Simulation summary

Experimentally, CaZrO3 (Pnma) has a thermal conductivity of 4.6 W/(m K) (commercial dielectric ceramic grade).
Task: estimate the PBEsol result for calcium zirconium oxide (R-3).
Answer: lowest zone-center optical phonon frequency (negative if imaginary) 159.4 cm^-1, ⟨ε_∞⟩ 4.143, Tr(κ_L)/3 at 300 K 9.445 W/m·K, lattice thermal conductivity perpendicular to the c axis at 300 K 10.34 W/m·K, κ_L along the c axis at 300 K 7.654 W/m·K and mean phonon thermal conductivity κ_ph at 300 K, excluding phonon-isotope scattering 9.540 W/m·K

Task: estimate the PBEsol result for potassium gallium hydride (F-43m).
Answer: lowest zone-center optical phonon frequency (negative if imaginary) -97.41 cm^-1, ⟨ε_∞⟩ 2.956, long-wavelength index of refraction (isotropic average) 1.719 and refractive index difference n_e − n_o 0.000

Q: What does PBEsol give for NbWO4 (Cmmm)?
A: The lowest zone-center optical phonon frequency (negative if imaginary) is 127.3 cm^-1.

Q: What does HSE03 give for ordered Ta1.5Nb0.5W (P4/mmm)?
A: The lowest zone-center optical phonon frequency (negative if imaginary) is 56.04 cm^-1.

Q: What does PET-MAD-S 1.6 (machine-learned potential) give for Cu2In (Cmcm) (at 4 GPa)?
A: The lowest zone-center optical phonon frequency (negative if imaginary) is 87.99 cm^-1.

Q: What does HSE06 give for LiAlSiSe4 (I-4)?
A: The lowest zone-center optical phonon frequency (negative if imaginary) is 77.44 cm^-1.

Q: What does r2SCAN give for Ba3SeTe2 (Immm)?
A: The lowest zone-center optical phonon frequency (negative if imaginary) is 58.56 cm^-1.

Task: estimate the PET-OMat-S (machine-learned potential) result for ordered LaP0.75Sb0.25 (Cmmm).
Answer: lowest zone-center optical phonon frequency (negative if imaginary) 70.78 cm^-1

Task: estimate the r2SCAN+rVV10 result for TiWS2Te2 (P-6m2) (+2% strain along [11-20], no Poisson relaxation).
Answer: lowest zone-center optical phonon frequency (negative if imaginary) 26.74 cm^-1

Q: What does LDA give for Cs2SnH6 (P-3m1)?
A: The lowest zone-center optical phonon frequency (negative if imaginary) is 64.23 cm^-1.

Q: What does HSE06 give for Hf4FeNi (P4/mmm) (lattice parameters set to Ti4FeNi values)?
A: The lowest zone-center optical phonon frequency (negative if imaginary) is 74.81 cm^-1.

Q: What does r2SCAN give for Y4VP2Se (P2/m)?
A: The lowest zone-center optical phonon frequency (negative if imaginary) is 52.93 cm^-1.

Task: estimate the MACE-MPA-0 (machine-learned potential) result for ordered In0.25Ga0.75P0.75Sb0.25 (Pm) (+6.75% shear deformation between [010] and [100]).
Answer: lowest zone-center optical phonon frequency (negative if imaginary) 49.98 cm^-1

Measurements on unstrained KNbO3 (orthorhombic, Amm2) find a thermal conductivity of 4 W/(m K).
Task: estimate the PBEsol result for rhombohedral KNbO3 (R3m) (+0.5% biaxial strain in the (10-10) plane).
Answer: lowest zone-center optical phonon frequency (negative if imaginary) 151.8 cm^-1, Tr(κ_L)/3 at 300 K 8.028 W/m·K, lattice thermal conductivity perpendicular to the c axis at 300 K 8.196 W/m·K, κ_L along the c axis at 300 K 7.692 W/m·K and mean phonon thermal conductivity κ_ph at 300 K, excluding phonon-isotope scattering 8.069 W/m·K

Q: What does r2SCAN give for Ga3Al3P2Sb4 (P3m1) (+1.5% strain applied along the [11-20] axis)?
A: The lowest zone-center optical phonon frequency (negative if imaginary) is 32.89 cm^-1.

Q: What does r2SCAN give for B6Sb5P (P31m)?
A: The lowest zone-center optical phonon frequency (negative if imaginary) is 103.5 cm^-1.

Q: What does HSE06 give for Zn7S3Te4 (Imm2) (+1.5% shear strain between [001] and [100])?
A: The lowest zone-center optical phonon frequency (negative if imaginary) is 37.93 cm^-1.

Q: What does PBEsol give for ScTiP2 (R-3m) (at p = 15 GPa)?
A: The lowest zone-center optical phonon frequency (negative if imaginary) is 252.5 cm^-1.

Q: What does SevenNet-0 (machine-learned potential) give for NiBiTe (Pmn21)?
A: The lowest zone-center optical phonon frequency (negative if imaginary) is 35.74 cm^-1.

Task: estimate the PBEsol result for platinum monosulfide (R3m).
Answer: lowest zone-center optical phonon frequency (negative if imaginary) 81.01 cm^-1

Task: estimate the PBEsol result for CuBiW2O8 (P1).
Answer: lowest zone-center optical phonon frequency (negative if imaginary) 23.40 cm^-1

Q: What does HSEsol give for Os2N (P63/mmc)?
A: The lowest zone-center optical phonon frequency (negative if imaginary) is 36.47 cm^-1.

Task: estimate the r2SCAN+D3(BJ) result for Sb2Se2Te (R3m) (-2.4% strain applied along the [1-100] axis).
Answer: lowest zone-center optical phonon frequency (negative if imaginary) 45.19 cm^-1

Task: estimate the PBEsol result for BaRh3Ge2 (P6/mmm).
Answer: lowest zone-center optical phonon frequency (negative if imaginary) 57.59 cm^-1